At the DFT-LDA level, the S<sub>P</sub> defect (site 5 of 7) in In<sub>7</sub>GaP<sub>7</sub>As (space group #6) (1 in 14) shows a computed widest gap near the Fermi level of 0.359 eV and a computed gap between filled and empty levels of 0.000 eV.
According to HSE06 hybrid DFT, the Li<sub>Be</sub> defect (site 1 of 2) in BeAs<sub>2</sub> (space group #15) (4.17% Li) has a computed widest gap near the Fermi level of 0.867 eV and a computed gap between filled and empty levels of 0.000 eV.